Simulation summary

We ran ωB97M-V/SMD//B3LYP-D4 on the second intermediate in the aqueous cleavage of the Si-O bond of Si(OH)F2-OSi(OH)3 (a cluster model of SiO2) by F⁻ with NH4⁺ (3 further explicit waters, etchant at 1 mol/L, its parts already together, associative path; at this point: adduct) and found that its Si(central)–O(leaving) Wiberg index is 0.57, its central Si atomic charge (IAO) is 1.93 e and its IAO partial charge of the leaving oxygen atom is -1.04 e.
When an ordered monolayer of the sulfonic acid C6H6O3S (R-SO3H → RSO3* + H*, R = phenyl, H* on a surface anion) on bare SnO2(110) in the rutile structure is calculated with optB88-vdW on rev-vdW-DF2 geometries (remark: not checked against measurements; sensitive to the slab's thickness; a small difference, which magnifies errors), the differential reaction energy per molecule from 2.33 to 3.11 molecules/nm² (negative = favorable) is -2.3 eV.
When Sr,Ta-codoped polar orthorhombic HfO2 (Pca2₁) with 6.25% Sr and 12.5% Ta on the cation sites (stress-free, single Hf26Ta4Sr2O64 special quasirandom structure, collective polarization reversal through the Pbcm intermediate with oxygen crossing the cation planes) is calculated with r2SCAN+rVV10, the average anion displacement relative to the cations is 0.753 Å and the effective anion charge averaged over the switching path is -2.02 e.
We ran RPBE on r2SCAN geometries on one impact of a neutral 25 eV Ar atom on bare TiN(100) (incident along the normal, aimed at a point 0.1 Å from the highest Ti atom, on a line that passes 0.10 Å from Ti 0.2 Å below the top and 0.10 Å from N 2.2 Å below the top, slab at 0 K, at the moment of the greatest force on the projectile) (remark: not checked against measurements; one trajectory, not a mean) and found that its PE vs. resting slab + distant projectile is 16.33 eV.